Formula, Space group, System, measured, Theory, Remark, Result
TaFe4Al3, P4/mmm, "(110) surface, 4.1 Å film", -, PET-OMat-S (machine-learned potential), -, E_surf 1.90 J/m2
CuLa2NiO6, No. 148, -, -, PBEsol, -, mean atomic volume 11.1 Å3/atom
SbScSe2Te, -, isolated sheet, -, r2SCAN+rVV10, doubtful, E_vac − E_CBM 3.84 eV
chalcopyrite AgGaS2, No. 122, "molybdenum-for-gallium substitution (MoGa), 1 in 10", undoped AgGaS2 (I-42d): band gap 2.62 eV (298 K), HSE06, -, calculated largest gap near EF 1.109 eV; calculated HOMO-LUMO energy gap ΔEHL 1.109 eV; net spin magnetic moment per cell 1 μB; largest local spin magnetic moment μ_spin 0.670 μB